Calculated properties

* BaYFeO4 (Pnma): DFT-r2SCAN TC 36 K
* Ba2MgSnS5 (Cmc21): r²SCAN+rVV10 RMS atomic displacement (Ba, a axis, 298 K) 0.091 angstrom, b-axis RMS displacement of Ba at 298 K 0.118 angstrom, rms vibrational amplitude of barium in the c direction at 298 K 0.104 angstrom, RMS atomic displacement (Mg, a axis, 298 K) 0.120 angstrom, b-axis RMS displacement of Mg at 298 K 0.117 angstrom, rms vibrational amplitude of magnesium in the c direction at 298 K 0.120 angstrom